{"compound": "Cl5In", "space_group": "P2/m, No. 10", "method": "r²SCAN+rVV10", "electron mass within layers [m_e]": 0.50, "electron density of states mass [m_e]": 1.2, "effective density of conduction states at 300 K [per cm³]": 3.2e+19, "distance to the next conduction band [eV]": 0.70, "hole mass [m_e]": 12, "hole mass within layers [m_e]": 12}
{"compound": "S6SnTe2", "space_group": "C2/m, No. 12", "method": "r²SCAN+rVV10", "electron mass within layers [m_e]": 0.22, "electron density of states mass [m_e]": 0.54, "effective density of conduction states at 300 K [per cm³]": 9.9e+18, "distance to the next conduction band [eV]": 0.15, "hole mass [m_e]": 1.0, "hole mass within layers [m_e]": 0.77}
{"compound": "MnSb4SeS6", "space_group": "C2/m", "method": "r²SCAN+rVV10", "electron mass within layers [m_e]": 0.17, "electron density of states mass [m_e]": 0.25, "effective density of conduction states at 300 K [per cm³]": 3.1e+18, "distance to the next conduction band of its spin [eV]": 0.24, "hole mass [m_e]": 0.77, "hole mass within layers [m_e]": 0.68}
{"compound": "KMoCl5", "space_group": "C2/c", "method": "r²SCAN+U+rVV10", "electron mass within layers [m_e]": 2.6, "electron density of states mass [m_e]": 9.8, "effective density of conduction states at 300 K [per cm³]": 7.7e+20, "distance to the next conduction band of its spin [eV]": 0.00, "hole mass [m_e]": 16, "hole mass within layers [m_e]": 16}